Computed values

DFT (r2SCAN) gives orthorhombic AlNi5Sc12 (Immm) a heat of formation of -0.3 eV per atom. DFT (r2SCAN) gives Mg3Fe4V6O24 (P-1) a heat of formation of -2.4 eV per atom. PBE0 gives triclinic Zr7GeP16O56 (P-1) a heat of formation of -2.7 eV per atom. DFT (r2SCAN) predicts that cubic SnAgLi2 (F-43m) has a heat of formation of -0.4 eV per atom. DFT (r2SCAN) predicts that tetragonal Ga5Mn2Hf (I4/mmm) has a heat of formation of -0.3 eV per atom. DFT (r2SCAN) gives tetragonal ZnHgGeS4 (I-4) a heat of formation of -0.5 eV per atom. r²SCAN+rVV10 gives monoclinic Ge3AsP2 (C2/m) a heat of formation of 0.0 eV per atom. r²SCANh gives rhombohedral W16Sc15LuN48 (R3) a heat of formation of -1.1 eV per atom. hybrid DFT (HSE06) predicts that monoclinic TiMgLa2O6 (P21/c) has a heat of formation of -3.4 eV per atom. r²SCAN+rVV10 gives orthorhombic CdTbNaTe3 (Cmcm) a heat of formation of -1.1 eV per atom. DFT (r2SCAN) gives orthorhombic Rh5Sc6 (Immm) a heat of formation of -1.0 eV per atom. r²SCAN+rVV10 predicts that rhombohedral ordered GaSb0.5P0.5 (R3m) has a heat of formation of -0.3 eV per atom. r²SCAN+D4 predicts that monoclinic SbTeSe4 (P2/m) has a heat of formation of -0.1 eV per atom. DFT (r2SCAN) gives rhombohedral GaPd3Ca2 (R-3m) a heat of formation of -0.8 eV per atom. r²SCAN+rVV10 predicts that tetragonal CdCu2GeTe4 (I-4) has a heat of formation of -0.2 eV per atom. DFT (r2SCAN) gives orthorhombic Pd4Sc5Si6 (Immm) a heat of formation of -1.0 eV per atom. r²SCANh gives cubic Ga15BiN16 (Im-3m) a heat of formation of 0.0 eV per atom. DFT (r2SCAN) predicts that hexagonal VHfB4 (P6/mmm) has a heat of formation of -0.9 eV per atom. r²SCAN+rVV10 gives Sr5Bi3 (P63/mcm) a heat of formation of -1.1 eV per atom. When WSe2 (P63/mmc) is measured, the formation enthalpy is -190.2 kJ/mol, or -0.6571 eV/atom (298.15 K, third-law evaluation of vapour pressures at 1173-1423 K, uncertainty 10 kJ/mol, Knudsen effusion). r²SCAN+rVV10 predicts that 2H-WSe2 (P63/mmc) has a heat of formation of -0.6 eV per atom. DFT (r2SCAN) gives kesterite SnZnNa2S4 a heat of formation of -1.0 eV per atom. r²SCANh gives monoclinic Ti7Zn16SiO32 (C2) a heat of formation of -2.4 eV per atom. DFT (r2SCAN) predicts that monoclinic MgAg2GeSe2S2 (C2) has a heat of formation of -0.6 eV per atom. hybrid DFT (HSE06) gives rhombohedral PrPb2SbO6 (R-3) a heat of formation of -1.8 eV per atom.